1. Sr2MnHfO6 (space group I4/m): r²SCAN density 6.85 g/cm³, energy above competing phases 3 meV/atom, cohesive energy 6.16 eV/atom